Calculations on the band of the bend of OH bonded to Si (mixed with the Si-O stretch of OH bonded to Si; motion of the slab's own bonds; the 2nd highest in wavenumber of 4 such; one mode per cell) at the reacting site before the step O-H* + SiMe2(NMe2)2 → O-SiMe(NMe2)2* + CH4 on a-SiO₂ (4.1 OH/nm²) (1.5 nm² cell) with r2SCAN+rVV10 (remark: not checked against measurements; one small patch, and a learned potential made the glass) yield an integrated IR absorption intensity per cell, polarised along the surface normal of 1.9 km/mol.
Calculations on the band of the Ge-Si stretch of SiH3 bonded to Ge (mixed with the motion of the slab's own bonds; one mode per cell) at the reacting site after the step Si2H6(g) → SiH3* + SiH3* (at the two atoms of one dimer (bare Si and bare Ge)) on Si(001)-2×1 with adsorbed H on all spectator sites (2.4 nm² cell) with r2SCAN+rVV10 (remark: not checked against measurements; this method's intensities are noisy on Si and Ge, and weak ones by twofold or more; the product may have lower forms) yield an integrated IR absorption intensity per cell, polarised along the surface normal of 0.0 km/mol.